Q: What does HSE06-D3(BJ)//r²SCAN+rVV10 give for the reaction [C2H2N3]* + Mo(CO)6 → [C2H2N3]Mo(CO)5* + CO at a full inhibitor layer of 1,2,4-triazole (bound by triazole + OH* → C2H2N3* + H2O; 3.4 per nm²), less one molecule per cell, on OH-terminated amorphous SiO2 (4.1 OH nm⁻²) (simulation cell cross-section 1.45 nm²) (remark: not checked against measurements; one patch of a glass that a learned potential made; the slab has a lower form)?
A: The energy of the adsorbed products relative to the separated reactants is -0.13 eV and the E(separated products) − E(separated reactants) is 0.21 eV.

Task: estimate the r²SCAN+rVV10 result for the reaction HfCl4 → HfCl3* + Cl* at a full inhibitor layer of bis(dimethylamino)dimethylsilane (bound by SiMe2(NMe2)2 + H* → SiC4H12N* + C2H7N; 1.4 per nm²) on Cu2O(100) with 5.6 bridging OH/nm² (model of native copper oxide) (simulation cell cross-section 1.43 nm²) (remark: not checked against measurements; in the adsorbed product the ligand only bridges to the surface).
Answer: energy of the adsorbed products relative to the separated reactants -1.56 eV

Task: estimate the RPBE//rev-vdW-DF2 result for the reaction CH3OH* + Cl* → CH3O* + HCl* on W(110) (remark: not checked against measurements).
Answer: reaction energy relative to isolated adsorbed species, without coadsorbate interactions 0.96 eV

Q: What does HSE06-D3(BJ)//r²SCAN+rVV10 give for the reaction O-H* + Mo(NtBu)2(NMe2)2 → O-Mo(NtBu)(NHtBu)(NMe2)2* (Mo(NtBu)2(NMe2)2 = bis(tert-butylimido)bis(dimethylamido)molybdenum) on β-Si3N4(0001) with mixed OH/NH termination (6.0 and 6.0 groups per nm², respectively) (simulation cell cross-section 1.50 nm²) (remark: not checked against measurements; the slab has a lower form)?
A: The energy of the adsorbed products relative to the separated reactants is -1.20 eV.

Q: What does rev-vdW-DF2 give for the reaction Ni(iPr-amd)* → Ni* + iPr-amd* on Si-terminated NiSi2(111) (iPr-amd: N,N'-diisopropylacetamidinate) (remark: this method puts whole depositions too far uphill)?
A: The reaction energy relative to isolated adsorbed species, without coadsorbate interactions is 0.51 eV.

Task: estimate the HSE06-D3(BJ)//r²SCAN+rVV10 result for the reaction N-H* + Hf(MeCp)2Me(OMe) → N-Hf(MeCp)2Me* + MeOH (with that N pulled off the surface, so that the unit has no bond to the surface; Hf(MeCp)2Me(OMe) = methoxo(methyl)bis(methylcyclopentadienyl)hafnium) on AlN(0001) with three NH2 and one NH3 per four surface Al atoms (simulation cell cross-section 1.00 nm²) (remark: not checked against measurements; a product has no bond to the surface, and might desorb; the polar slab has an unscreened field).
Answer: energy of the adsorbed products relative to the separated reactants 1.17 eV, E(separated products) − E(separated reactants) 1.64 eV and reaction energy for desorption of the gaseous product 0.47 eV

Task: estimate the r²SCAN+rVV10//rev-vdW-DF2 result for *Ta(C2H5)F4 → *Ta(C2H4)F4 + *H on Al3Ta(110) (Al-terminated) (remark: this method puts whole depositions too far uphill).
Answer: reaction energy relative to isolated adsorbed species, without coadsorbate interactions 0.33 eV

Task: estimate the RPBE//rev-vdW-DF2 result for OH* → H* + O* on Rh(211) (remark: not checked against measurements).
Answer: reaction energy relative to isolated adsorbed species, without coadsorbate interactions 0.14 eV

Q: What does rev-vdW-DF2 give for the reaction MoOCl4* + SiI3* → MoOCl3* + SiClI3* on the Si-terminated tetragonal MoSi2(112) surface (remark: this method puts whole depositions too far uphill; the surface itself rearranges; an adsorbate has partly split)?
A: The reaction energy relative to isolated adsorbed species, without coadsorbate interactions is -1.01 eV.

Task: estimate the rev-vdW-DF2//r²SCAN+rVV10 result for the reaction F* + H2 → H* + HF on TiN(111) capped with a complete F layer in place of the next N layer (simulation cell cross-section 0.93 nm²) (remark: not checked against measurements; the gaseous product is hardly bound there).
Answer: energy of the adsorbed products relative to the separated reactants 1.79 eV

Q: What does rev-vdW-DF2//r²SCAN+rVV10 give for the reaction [C2H3O2]* + WCl5 → Cl* + [C2H3O2]WCl4* at a full inhibitor layer of acetic acid (bound by AcOH + OH* → C2H3O2* + H2O; 5.4 per nm²), less one molecule per cell, on amorphous Al2O3 with 7.2 OH per nm² (1.11 nm² cell) (remark: not checked against measurements; one patch of a glass that a learned potential made; the reference layer relaxed to a lower form; the slab has a lower form)?
A: The energy of the adsorbed products relative to the separated reactants is -0.25 eV.

Task: estimate the RPBE//rev-vdW-DF2 result for dissociation of adsorbed SiF2CH3 into SiFCH3* and F* on Si-terminated C54 TiSi2(111) (remark: not checked against measurements).
Answer: reaction energy relative to isolated adsorbed species, without coadsorbate interactions 0.18 eV

Task: estimate the rev-vdW-DF2 result for the reaction MoH2(cyclo[CCHCHCHCH])(Cp)* → MoH2(Cp)* + cyclo[CCHCHCHCH]* on Si-terminated Mo3Si(110) (remark: this method puts whole depositions too far uphill).
Answer: reaction energy relative to isolated adsorbed species, without coadsorbate interactions -0.11 eV

Q: What does rev-vdW-DF2 give for the reaction Ir(MeCp)(cod)* + O* → Ir(MeCp)* + cyclo[CH(O)CH2CH2CHCHCH2CH2CH]* on Ir(111) (cod: 1,5-cyclooctadiene) (remark: this method puts whole depositions too far uphill)?
A: The reaction energy relative to isolated adsorbed species, without coadsorbate interactions is -1.91 eV.

Q: What does RPBE//r²SCAN+rVV10 give for the reaction O-H* + O-Hf(NMe2)3* → (O)2Hf(NMe2)2* + HNMe2 (later ligand exchange; following O-H* + Hf(NMe2)4 → O-Hf(NMe2)3* + HNMe2; the grafted Hf is bonded to two O and one OH of the surface) on hydroxylated monoclinic ZrO2(001), with 7.5 bridging OH per nm² (1.07 nm² cell) (remark: not checked against measurements)?
A: The reaction energy to separated products at the most favorable site found is -0.66 eV.

Task: estimate the RPBE//rev-vdW-DF2 result for splitting of chemisorbed HCN into adsorbed CH and a nitrogen adatom on Si-terminated WSi2(112) with the tetragonal structure (remark: not checked against measurements; the surface itself rearranges).
Answer: reaction energy relative to isolated adsorbed species, without coadsorbate interactions -0.98 eV

Q: What does r²SCAN+rVV10//rev-vdW-DF2 give for the surface reaction CH2CCH(ads) → CH2CC(ads) + H(ads) on the Mo/N-terminated (001) plane of β-Mo2N (remark: not checked against measurements; the program warned about an electronic state)?
A: The reaction energy relative to isolated adsorbed species, without coadsorbate interactions is -0.17 eV.

Task: estimate the optB88-vdW//rev-vdW-DF2 result for the surface step MoO(OH)Cl2* + H* → MoOCl2* + H2O* on the (111) face of molybdenum (remark: this method puts whole depositions too far uphill).
Answer: reaction energy relative to isolated adsorbed species, without coadsorbate interactions 0.98 eV

Q: What does r²SCAN+rVV10 give for the reaction Si (adatom) + In (top layer) → Si (top layer) + In (adatom) (an adatom's exchange into the top layer) on clean InN(10-10) surface (periodic surface cell, 1.61 nm²) (remark: not checked against measurements; a carrier lies partly on the slab's underside)?
A: The reaction energy (negative = exothermic) is -2.78 eV.

Task: estimate the rev-vdW-DF2//r²SCAN+rVV10 result for the reaction O-H* + MoCl5 → O-MoCl4* + HCl at a full inhibitor layer of butanethiol (bound by BuSH + OH* → C4H9S* + H2O; 3.3 per nm²) on OH-terminated amorphous HfO2 (6.7 OH nm⁻²) (simulation cell cross-section 1.19 nm²) (remark: not checked against measurements; one patch of a glass that a learned potential made).
Answer: E(separated products) − E(separated reactants) 0.44 eV

Task: estimate the HSE06-D3(BJ)//r²SCAN+rVV10 result for the reaction OH* + BuPO3H2 → O2P(OH)Bu* + H2O (BuPO3H2 = butylphosphonic acid) on OH-terminated a-WO3 (4.1 OH/nm²) as a model for tungsten native oxide (simulation cell cross-section 1.46 nm²) (remark: not checked against measurements; one patch of a glass that a learned potential made).
Answer: E(separated products) − E(separated reactants) -1.42 eV

Q: What does PBE0-D3(BJ) on r²SCAN+rVV10 geometries give for the reaction Si-O + H2O → Si-OH + H-O of one molecule with one Si-O bond in amorphous La2Si2O7 network (averaged over 3 representative bonds) (remark: the same calculation in r2SCAN+rVV10 missed its lab check on reaction energies; a learned potential made the glass; the search is unsure in glasses with a metal; at some sites the attacked bond doesn't fully break)?
A: The reaction energy relative to the gas-phase molecule and the pristine glass (negative = exothermic) is 0.39 eV.

Q: What does r²SCAN+rVV10//rev-vdW-DF2 give for the reaction CH3N(C)CH2CH2N(CH2)CH3* → CH3N(C)CH2CH2N(CH)CH3* + H* on Al/Co-terminated CoAl(110) (remark: not checked against measurements; the slab's lower magnetic state isn't used)?
A: The reaction energy relative to isolated adsorbed species, without coadsorbate interactions is -0.35 eV.

Q: What does PBE0-D3(BJ) on r²SCAN+rVV10 geometries give for the reaction Si-O + H2O → Si-OH + H-O of one molecule with one Si-O bond in amorphous Si4O5N2 network (scissile bond of 1.64 Å chosen to give a low-energy transition structure, attacked Si center bearing 3 O and 1 N, departing O 2-fold coordinated by Si with a bond angle of 94°) (remark: the same calculation in r2SCAN+rVV10 missed its lab check on reaction energies; a learned potential made the glass)?
A: The reaction energy relative to the gas-phase molecule and the pristine glass (negative = exothermic) is -0.71 eV.